DFT results

Within r2SCAN+rVV10, a single Co adatom on Ta(110) (remark: functionals disagree on its spin) is found to have a distance to the nearest Ta atom (at the easiest hop's saddle) of 2.41 Å, a height above the clean surface's outermost atom (at the easiest hop's saddle) of 1.86 Å, a Bader charge (at the easiest hop's saddle) of -0.45 e and a magnitude of its Hirshfeld spin moment (at the easiest hop's saddle) of 1.86 μB. Within r2SCAN+rVV10, a single Cu adatom on a single pseudomorphic layer of Ta on Mo(110) (remark: the added element's arrangement is assumed) is found to have a distance to the nearest Ta atom (at its lowest site) of 2.55 Å, a height above the clean surface's outermost atom (at its lowest site) of 1.97 Å, a Bader charge (at its lowest site) of -0.41 e and a magnitude of its Hirshfeld spin moment (at its lowest site) of 0.00 μB. a single Ru adatom on a single pseudomorphic layer of Ta on W(110) was studied in r2SCAN+rVV10 (remark: the added element's arrangement is assumed), where its distance to the nearest Ta atom (at its lowest site) equals 2.42 Å, its height above the clean surface's outermost atom (at its lowest site) equals 1.81 Å, its Bader charge (at its lowest site) equals -0.95 e and its magnitude of its Hirshfeld spin moment (at its lowest site) equals 0.00 μB. a single bismuth adatom on the clean tantalum-terminated (0001) surface of θ-TaN was studied in rev-vdW-DF2, where its distance to the nearest Ta atom (at the easiest hop's saddle) equals 2.82 Å, its height above the clean surface's outermost atom (at the easiest hop's saddle) equals 2.41 Å, its Bader charge (at the easiest hop's saddle) equals -0.30 e and its magnitude of its Hirshfeld spin moment (at the easiest hop's saddle) equals 0.00 μB.